r2SCAN+rVV10 predicts that the band of the umbrella of CH3 bonded to C (mixed with the wag of CH2 bonded to C and N; 2 modes per cell) at the reacting site before the step O-H* + (O)2Hf(NEtMe)2* → (O)3Hf(NEtMe)* + HNEtMe (earlier: Hf(NEtMe)4 binds at O-H and loses NEtMe as HNEtMe, then the grafted group loses NEtMe as HNEtMe to another O-H) on amorphous SiO2 with 4.1 OH per nm² (1.5 nm² cell) (remark: such values missed their lab check in r2SCAN+rVV10; one small patch, and a learned potential made the glass) has a harmonic wavenumber of the band's lowest mode of 1369 cm-1 and a harmonic wavenumber of the band's highest mode of 1392 cm-1.

r2SCAN+rVV10 predicts that the band of the antisymmetric deformation of CH3 bonded to C (mixed with the antisymmetric deformation of CH3 bonded to N; 12 modes per cell) at the reacting site after the step N-H* + Mo(NtBu)2(NMe2)2 → N-Mo(NtBu)2(NMe2)* + HNMe2 on β-Si3N4(0001) with 6.0 NH2 and 6.0 NH per nm² (1.5 nm² cell) (remark: such values missed their lab check in r2SCAN+rVV10; the product may have lower forms) has a harmonic wavenumber of the band's lowest mode of 1452 cm-1 and a harmonic wavenumber of the band's highest mode of 1501 cm-1.